cubic K₂SnH₆ (potassium tin hydride) [Fm3̄m] by LDA => B_0 20 GPa